Simulation summary

- first transition state in the aqueous cleavage of the Si-H bond of SiH-H on an edge of a ten-atom cage cut from silicon and capped with H, as on a (100) face (a cluster model of silicon) by NH2O⁻, 3 further explicit waters, etchant at 1 mol/L, associative path; at this point: Si-O forms: B3LYP-D4/C-PCM Si-H distance (bond to the leaving group) 1.487 Å, magnitude of the imaginary frequency 70 cm-1, Si-O distance (forming bond) 2.452 Å, angle between the forming bond and the bond to the leaving group 74 degrees
- first intermediate in the aqueous cleavage of the Si-H bond of SiH2(NH2)-H (a cluster model of hydrogen-rich nitride or polysilazane) by OH⁻, 3 further explicit waters, etchant at 1 mol/L, associative path; at this point: adduct: B3LYP-D4/C-PCM Si-H distance (bond to the leaving group) 1.570 Å, Si-O distance (new bond) 1.882 Å, angle between the new bond and the bond to the leaving group 177 degrees
- second intermediate in the aqueous oxidation of the Si-H bond of SiH2(NH2)-H (a cluster model of hydrogen-rich nitride or polysilazane) by HO2⁻, 3 further explicit waters, etchant at 1 mol/L, multistep oxidation; at this point: adduct: B3LYP-D4/C-PCM Si-H distance (bond to the leaving group) 1.489 Å, Si-O distance (new bond) 1.744 Å, angle between the new bond and the bond to the leaving group 91 degrees
- the first transition state in the aqueous oxidation of the Si-H bond of Si-H at a corner of a ten-atom cage cut from silicon and capped with H, as on a (111) face (a cluster model of silicon) by ClO⁻, 3 further explicit waters, etchant at 1 mol/L, multistep oxidation; at this point: Si-O forms: B3LYP-D4/C-PCM Si-H distance (bond to the leaving group) 1.487 Å, magnitude of the imaginary frequency 74 cm-1, Si-O distance (forming bond) 2.490 Å, angle between the forming bond and the bond to the leaving group 77 degrees
- intermediate in the aqueous oxidation of the Si-H bond of Si(OH)3-H by H2SO5, 3 further explicit waters, etchant at 1 mol/L, its parts already together, multistep oxidation; at this point: adduct: B3LYP-D4/C-PCM Si-H distance (bond to the leaving group) 1.476 Å
- the intermediate in the aqueous oxidation of the Si-H bond of Si(OSiH3)(SiH3)2-H (a cluster model of silicon's native oxide) by H2O2 with F⁻, 3 further explicit waters, etchant at 1 mol/L, its parts already together, multistep oxidation; at this point: adduct: B3LYP-D4/C-PCM Si-H distance (bond to the leaving group) 1.486 Å
- second transition state in the aqueous oxidation of the Si-H bond of Si(OSiH3)2(SiH3)-H (a cluster model of silicon's native oxide) by H2O2 with NH3, 3 further explicit waters, etchant at 1 mol/L, its parts already together, multistep oxidation; at this point: H-O forms, Si-H breaks, O-O breaks and H transfer: B3LYP-D4/C-PCM Si-H distance (bond to the leaving group) 1.625 Å, magnitude of the imaginary frequency 652 cm-1
- SiH2I2 + PH3 → PH2SiHI2 + H2 (gas-phase protonolysis): ωB97X-D3(BJ) Si-H distance (reacting bond in the first reactant) 1.48 Å, Si-H Mayer bond order (reacting bond in the first reactant) 0.94, Hirshfeld charge on the Si in the first reactant 0.24 e, H-P distance (reacting bond in the second reactant) 1.42 Å, H-P Mayer bond order (reacting bond in the second reactant) 0.98
- intermediate in the aqueous cleavage of the Si-H bond of Si-H on the dimer of a nine-atom cage cut from Si(100) and capped with H (a cluster model of silicon) by NH2O⁻, 3 further explicit waters, etchant at 1 mol/L, associative path; at this point: adduct: B3LYP-D4/C-PCM Si-H distance (bond to the leaving group) 1.502 Å, Si-O distance (new bond) 1.926 Å, angle between the new bond and the bond to the leaving group 87 degrees
- third transition state in the aqueous cleavage of the Si-H bond of Si(SiH3)F2-H (a cluster model of silicon) by HF2⁻ with NH4⁺, 3 further explicit waters, etchant at 1 mol/L, its parts already together, associative path; at this point: Si-H breaks and H transfer: B3LYP-D4/C-PCM Si-H distance (bond to the leaving group) 1.675 Å, magnitude of the imaginary frequency 882 cm-1
- the second transition state in the aqueous cleavage of the Si-H bond of SiH(SiH3)(OH)-H (a cluster model of silicon) by F⁻, 3 further explicit waters, etchant at 1 mol/L, associative path; at this point: Si-H breaks and 2 H transfers: B3LYP-D4/C-PCM Si-H distance (bond to the leaving group) 2.042 Å, magnitude of the imaginary frequency 913 cm-1
- the transition state of the gas-phase protolysis SiH3N(CH3)2 + HN(CH3)2 → SiH2(N(CH3)2)2 + H2, singlet path: ωB97X-D3(BJ) Si-H distance (breaking bond) 1.96 Å, Si-H Mayer bond order (breaking bond) 0.42, H-N distance (breaking bond) 1.23 Å, H-N Mayer bond order (breaking bond) 0.43, Si-N distance (forming bond) 1.87 Å, Si-N Mayer bond order (forming bond) 0.69
- the transition state in the aqueous oxidation of the Si-H bond of Si(GeH3)3-H (a cluster model of SiGe) by H2SO5, 3 further explicit waters, etchant at 1 mol/L, its parts already together, one-step oxidation; at this point: Si-O forms, H-O forms, Si-H breaks, O-O breaks and 2 H transfers: B3LYP-D4/C-PCM Si-H distance (bond to the leaving group) 1.579 Å, magnitude of the imaginary frequency 780 cm-1, Si-O distance (forming bond) 2.942 Å, angle between the forming bond and the bond to the leaving group 10 degrees
- transition state in the aqueous oxidation of the Si-H bond of SiH2(CH3)-H (a cluster model of hydrogen-rich SiC or SiCO) by H2O2, 3 further explicit waters, etchant at 1 mol/L, one-step oxidation; at this point: Si-O forms, H-O forms, Si-H breaks and O-O breaks: B3LYP-D4/C-PCM Si-H distance (bond to the leaving group) 1.555 Å, magnitude of the imaginary frequency 614 cm-1, Si-O distance (forming bond) 1.887 Å, angle between the forming bond and the bond to the leaving group 62 degrees
- the third transition state in the aqueous cleavage of the Si-H bond of SiH(GeH3)(OH)-H (a cluster model of SiGe) by OH⁻, 3 further explicit waters, etchant at 1 mol/L, associative path; at this point: H transfer: B3LYP-D4/C-PCM Si-H distance (bond to the leaving group) 3.454 Å, magnitude of the imaginary frequency 1180 cm-1
- the gas-phase ligand exchange IrH2F4 + SiH4 → IrH3F3 + SiH3F: ωB97X-D3(BJ) Si-H distance (reacting bond in the second reactant) 1.48 Å, Si-H Mayer bond order (reacting bond in the second reactant) 0.96, Hirshfeld charge on the Si in the second reactant 0.29 e
- the gas-phase ligand exchange SiHCl2CH3 + Al(CH3)3 → SiCl2(CH3)2 + AlH(CH3)2: ωB97X-D3(BJ) Si-H distance (reacting bond in the first reactant) 1.48 Å, Si-H Mayer bond order (reacting bond in the first reactant) 0.94, Hirshfeld charge on the Si in the first reactant 0.36 e, Al-C distance (reacting bond in the second reactant) 1.96 Å, Al-C Mayer bond order (reacting bond in the second reactant) 1.05, Hirshfeld charge on the Al in the second reactant 0.59 e
- transition state in the aqueous oxidation of the Si-H bond of SiH(CH3)2-H (a cluster model of hydrogen-rich SiC or SiCO) by peracetic acid, 3 further explicit waters, etchant at 1 mol/L, one-step oxidation; at this point: Si-O forms, H-O forms, Si-H breaks, O-O breaks and 2 H transfers: B3LYP-D4/C-PCM Si-H distance (bond to the leaving group) 1.585 Å, magnitude of the imaginary frequency 773 cm-1, Si-O distance (forming bond) 2.937 Å, angle between the forming bond and the bond to the leaving group 9 degrees
- the gas-phase insertion SiH(N(CH3)2)3 + GeH2 → CH3N(CH3)Si(GeH3)(N(CH3)2)N(CH3)CH3: ωB97X-D3(BJ) Si-H distance (broken bond, in the product) 3.27 Å, Si-H Mayer bond order (broken bond, in the product) 0.00, Si-Ge distance (new bond in the product) 2.38 Å, Si-Ge Mayer bond order (new bond in the product) 0.99, Ge-H distance (new bond in the product) 1.54 Å, Ge-H Mayer bond order (new bond in the product) 0.95
- the product complex of the gas-phase abstraction SiH(N(CH3)2)3 + F → Si(N(CH3)2)3 + HF, doublet: ωB97X-D3(BJ) Si-H distance (bond that the reaction breaks) 2.69 Å, Si-H Mayer bond order (bond that the reaction breaks) 0.03, F-H distance (bond that the reaction forms) 0.98 Å, F-H Mayer bond order (bond that the reaction forms) 0.85